Simulation summary

crystal, symmetry, method, "energy of mixing ΔE_mix (reference states: GaP and InP, both in space group F-43m) [meV atom⁻¹]"
CuAu-ordered In0.5Ga0.5P, P-4m2, GGA-PBEsol, 24.39